rev-vdW-DF2 run on HfCl₄/(2×1)-O/W(110) with half a monolayer of threefold-site O, coverage 0.88 per nm², intact (remark: partly dissociated, with a bond stretched by over 18%; at best metastable, as a reacted form is lower in r2SCAN+rVV10) finished: shortest Hf(adsorbate)-O(surface) bond length = 2.09 Å
r2SCAN+rVV10 run on HfCl₄ on Si(100)(2×1) with a single OH and a single H on each dimer, the OH groups aligned on one side of the row, coverage 0.85 per nm², intact finished: shortest Hf(adsorbate)-O(surface) bond length = 2.37 Å, largest change in d(Hf–Cl) from the free to the adsorbed molecule = 0.108 Å
r2SCAN+rVV10 run on HfCl₄ on α-cristobalite SiO₂(101) with 4.9 NH₂/nm², coverage 0.61 per nm², intact (remark: the surface is metastable, as it has a lower form) finished: shortest Hf(adsorbate)-O(surface) bond length = 2.58 Å, shortest Hf(adsorbate)-N(surface) bond length = 2.34 Å, shortest hydrogen bond donated by surface N-H groups, H···Cl distance = 2.58 Å, largest change in d(Hf–Cl) from the free to the adsorbed molecule = 0.096 Å
rev-vdW-DF2 run on TiN(111) with 1 ML O on the next N sites, H on 1/3 of the O, and adsorbed HfF₄, coverage 1.08 per nm², intact (remark: an idealized termination) finished: shortest Hf(adsorbate)-O(surface) bond length = 2.24 Å